{"compound": "RbC2N2I3", "space_group": "Pmmn", "method": "r²SCAN+rVV10", "NN C–N separation [Å]": 1.16, "NN C–I separation [Å]": 2.05, "NN Rb–N separation [Å]": 2.96, "shortest I–I bond length [Å]": 3.24}
{"compound": "RbSrPO4", "space_group": "P21/m", "method": "DFT-r2SCAN", "hull distance [meV atom⁻¹]": 37, "crystal binding energy relative to isolated atoms [eV atom⁻¹]": 5.31, "D_calc [g cm⁻³]": 3.69}
{"compound": "La2AgAuGe2", "space_group": "P-6m2", "method": "DFT-r2SCAN", "ratio of absorption cross-section to particle volume for a small sphere suspended in water at wavelengths of 400 to 700 nm [μm²/μm³]": 16, "ratio of absorption cross-section to particle volume for a small sphere suspended in water at wavelengths of 700 to 1350 nm [μm²/μm³]": 4.3}
{"compound": "Zr4InC2Te", "space_group": "P-6m2", "method": "DFT-r2SCAN", "average Bader volume of Zr [Å^3]": 14.2, "average Bader volume of In [Å^3]": 30.6, "average Bader volume of C [Å^3]": 15.6, "average Bader volume of Te [Å^3]": 27.9}
{"compound": "Ca2RhCuN", "space_group": "P4/mmm", "method": "DFT-r2SCAN", "average Bader volume of Ca [Å^3]": 13.6, "average Bader volume of Rh [Å^3]": 24.6, "average Bader volume of Cu [Å^3]": 28.3, "average Bader volume of N [Å^3]": 12.5}
{"compound": "Ca2Zn2Al", "space_group": "C2/m", "method": "DFT-r2SCAN", "resistivity–mean free path product along the worst axis [×10⁻¹⁶ Ω m²]": 30.4}
{"compound": "GeBr2", "space_group": "P21/c", "method": "r²SCAN+rVV10", "mh* (∥ c) [m_0]": 1.5, "b-axis hole mass mh,b [m_0]": 2.3, "hole effective mass perpendicular to the bc plane [m_0]": 15}
{"compound": "LaScCu2Ge2", "space_group": "P-3m1", "method": "DFT-r2SCAN", "average Bader volume of La [Å^3]": 23.1, "average Bader volume of Sc [Å^3]": 10.9, "average Bader volume of Cu [Å^3]": 16.3, "average Bader volume of Ge [Å^3]": 23.5}